Computed values

When a substitutional N dopant (NSi) in c-Si (uncharged, unpaired electrons: 1, N shifted off its ideal site) is calculated with HSE (remark: from a small supercell, whose images affect the defect strongly), the nitrogen–silicon separation (3 closest Si atoms neighbouring N or its initial position) is 1.85 Å, the longitudinal force constant between N and each of the 3 nearest Si atoms neighboring it or its starting site is 8.4 eV/Å², the nitrogen–silicon separation for the 4th closest Si in the combined coordination environment of N and its unrelaxed site is 3.12 Å and the stretching constant k(N–Si) for the 4th nearest Si among atoms neighboring N or its starting site is 0.4 eV/Å².